orthorhombic Sc<sub>3</sub>NiC<sub>4</sub> (space group Immm) | r²SCAN (remark: metallic, and in good metals electrons carry most of the heat) | electronic thermal conductivity by Wiedemann Franz at 300 K: 21 W/(m K) | bulk over shear modulus: 1.41 | longitudinal sound speed: 8.94 km/s | transverse sound speed: 5.40 km/s | mean sound speed: 5.97 km/s | Debye temperature: 797 K | minimum lattice thermal conductivity: 2.2 W/(m K)
tetragonal Y<sub>2</sub>Mg (space group P4/mmm) | r²SCAN | electrons outside the atoms per formula unit: 0.17
monoclinic Sr<sub>4</sub>LaMn<sub>5</sub>O<sub>15</sub> (space group C2/m) | r²SCAN+U | nearest neighbours (Mn–O): 1.88 Å | nearest neighbours (La–O): 2.65 Å | nearest neighbours (Sr–O): 2.69 Å
Ba3ZnGa4 (space group Pmmn) | r²SCAN | interband ε2 (0.5 eV): 22 | interband ε2 (0.75 eV): 17 | interband ε2 (1 eV): 17 | interband ε2 (1.25 eV): 21 | interband ε2 (1.5 eV): 20 | interband ε2 (2 eV): 19
hexagonal chromium(III) nitride (space group P-6m2) | r²SCAN | elastic constant (C11): 473 GPa | elastic constant (C12): 74.4 GPa | elastic constant (C13): 59.8 GPa | elastic constant (C33): 768 GPa | elastic constant (C44): 146 GPa
monoclinic CuSnF<sub>6</sub> (space group C2/c), 119Sn Mössbauer spectrum | r²SCAN | isomer shift against CaSnO3 or SnO2 (Sn): -0.28 mm/s | quadrupole splitting (Sn): -0.64 mm/s | field gradient Vzz (Sn): 7.60 ×10²¹ V/m² | field gradient's asymmetry (Sn): 0.35
monoclinic C<sub>12</sub>H<sub>8</sub>CuN<sub>2</sub>O<sub>4</sub> (space group Cc) | r²SCAN+rVV10 | elastic constant (C46): 13.1 GPa
tetragonal Fe<sub>4</sub>NiPt<sub>5</sub> (space group P4/mmm) | r²SCAN | electrons per atom (filled shells, Fe 3d): 6.5 | band centre from the Fermi level (filled shells, Fe 3d): -3.31 eV | electrons per atom (filled shells, Ni 3d): 8.7 | band centre from the Fermi level (filled shells, Ni 3d): -2.01 eV | electrons per atom (filled shells, Pt 5d): 9.0 | band centre from the Fermi level (filled shells, Pt 5d): -3.78 eV